Simulation summary

HSE06@PBE predicts that NaSrP (P-62m) (-0.5% biaxial strain in the (0001) plane) has a calculated Eg^dir of 2.050 eV.

PET-OMAD-S (machine-learned potential) predicts that SnGe (R-3m) has a volume per atom of 28.8 Å3/atom.

MACE-MPA-0 (machine-learned potential) gives tetragonal BiPtHg (P4/nmm) (at 1.5 GPa) a volume per atom of 22.2 Å3/atom.

PET-OMat-S (machine-learned potential) predicts that hexagonal SnInTa2S4 (P-6m2) (-0.75% uniaxial strain along [0001]) has a strain energy per atom of 0.429 meV/atom and a longitudinal stress in uniaxial tension (+) or compression (−) of -0.879 GPa.